First-principles data

[PBEsol] polar orthorhombic (Pca21) ZrO2 with C on 1.56% of the anion sites and compensating vacancies on 1.56% of the O sites, zero stress, Zr32CO62 supercell, lowest-energy unconstrained polarization switching path found for 32 formula units (remark: not checked against measurements; its saddle is one of uniform reversal): energy barrier to polarisation reversal, ΔE_b = 15.4 meV per formula unit
[PBEsol] wurtzite AlN co-doped with Zn (4.17% of cation sites) and Sn (4.17% of cation sites), zero pressure, single Al44Zn2Sn2N48 SQS realization, uniform (no nucleation or domain walls) switching through the layered hexagonal structure (remark: not checked against measurements): energy barrier to polarisation reversal, ΔE_b = 217.8 meV per formula unit, end-point energy difference of the switching path (final minus initial) at fixed dopant arrangement = 3.3 meV per formula unit, spontaneous polarization P_s (half the switched charge along c) = 132.7 μC/cm²
[LDA] wurtzite GaN co-doped with Zn (16.7% of cation sites) and Hf (16.7% of cation sites), (0001) film biaxially strained by +2%, one Ga32Zn8Hf8N48 SQS, P reversal in 48 f.u., lowest path found, path unconstrained (remark: not checked against measurements): energy barrier to polarisation reversal, ΔE_b = 80.5 meV per formula unit
[PBEsol] wurtzite AlN co-doped with In (4.17% of cation sites) and Gd (4.17% of cation sites), zero pressure, single Al44In2Gd2N48 SQS realization, uniform (no nucleation or domain walls) switching through the layered hexagonal structure (remark: not checked against measurements): energy barrier to polarisation reversal, ΔE_b = 211.9 meV per formula unit, end-point energy difference of the switching path (final minus initial) at fixed dopant arrangement = 2.0 meV per formula unit, spontaneous polarization P_s (half the switched charge along c) = 129.0 μC/cm²
[r2SCAN] HfO2:Be (Pca2₁, 3.12% cation-site substitution, 1.56% of O sites vacant for charge balance), (111) film biaxially strained by +2%, one Hf31BeO63 SQS, P reversal in 32 f.u., lowest path found, path unconstrained (remark: not checked against measurements): energy barrier to polarisation reversal, ΔE_b = 36.0 meV per formula unit
[LDA] wurtzite GaN co-doped with Mg (12.5% of cation sites) and W (4.17% of cation sites), zero pressure, single Ga40Mg6W2N48 SQS realization, uniform (no nucleation or domain walls) switching through the layered hexagonal structure (remark: not checked against measurements): energy barrier to polarisation reversal, ΔE_b = 324.0 meV per formula unit, end-point energy difference of the switching path (final minus initial) at fixed dopant arrangement = 5.7 meV per formula unit, spontaneous polarization P_s (half the switched charge along c) = 132.0 μC/cm²
[r2SCAN] polar orthorhombic (Pca21) Hf0.5Zr0.5O2 with Gd on 12.5% of the cation sites and compensating vacancies on 3.12% of the O sites, (001) film at 0% biaxial strain, one quasi-random Hf14Zr14Gd4O62 cell, lowest unconstrained path found for polarization reversal in 32 formula units (remark: not checked against measurements): energy barrier to polarisation reversal, ΔE_b = 68.1 meV per formula unit
[HSE06 on r2SCAN+rVV10 geometries] Hf0.5Zr0.5O2:Sr (Pca2₁, 3.12% cation-site substitution, 1.56% of O sites vacant for charge balance), (001) film, +3% biaxial strain, Zr16Hf15SrO63 SQS cell, homogeneous polarization switching with polar and spacer layers interchanged (remark: not checked against measurements; the path passes a structure below both polar states; may be too low, as this method's own top may lie elsewhere): energy barrier to polarisation reversal, ΔE_b = 1.7 meV per formula unit
[HSE06 on r2SCAN+rVV10 geometries] wz-ZnO alloyed with S at an anion fraction of 4.17%, unstressed, Zn48O46S2 simulation cell, collective (uniform) polarization switching through a layered hexagonal intermediate structure (remark: not checked against measurements): energy barrier to polarisation reversal, ΔE_b = 153.1 meV per formula unit
[HSE06 on r2SCAN+rVV10 geometries] polar orthorhombic ZrO2 with Sn substituting for 6.25% of the cations, film orientation (001), biaxial strain 0%, one Zr30Sn2O64 SQS, switching path: uniform, via tetragonal (remark: not checked against measurements): energy barrier to polarisation reversal, ΔE_b = 40.9 meV per formula unit
[HSE06 on r2SCAN+rVV10 geometries] HfO2:Y (Pca2₁, 12.5% cation-site substitution, 3.12% of O sites vacant for charge balance), film orientation (111), biaxial strain 0%, one Hf28Y4O62 SQS, switching path: uniform, via tetragonal (remark: not checked against measurements; the tetragonal structure is distorted): energy barrier to polarisation reversal, ΔE_b = 39.8 meV per formula unit